Q: What does RPBE give for orthorhombic YCoGe₂ (space group Cmcm) (remark: not checked against measurements)?
A: The electron-phonon coupling parameter is 0.455, the λ_tr along the a axis is 0.421, the transport electron-phonon coupling constant λ_tr along b is 0.447, the λ_tr along the c axis is 0.442 and the ω_ln (log-averaged phonon frequency) is 13.1 meV.

Task: estimate the r2SCAN + spin-orbit coupling result for orthorhombic CaAg₂ (space group Imma) (remark: not checked against measurements).
Answer: electron-phonon coupling parameter 0.192, λ_tr along the a axis 0.171, transport electron-phonon coupling constant λ_tr along b 0.203, λ_tr along the c axis 0.177 and ω_ln (log-averaged phonon frequency) 9.00 meV